Simulation summary

[r2SCAN+rVV10 shifted to the HSE06 gap] C13H22N2O2 in #2: threshold energy for direct absorption of 1 per micrometer = 6.13 eV, calculated blueshift of the absorption onset from the bandgap = 0.06 eV, threshold energy for direct absorption of 10 per micrometer = 6.73 eV, α_dir(589 nm) = 0.00 per μm, ideal solar conversion efficiency of a 0.5 micron thick PV cell without phonon-assisted absorption = 0.0 %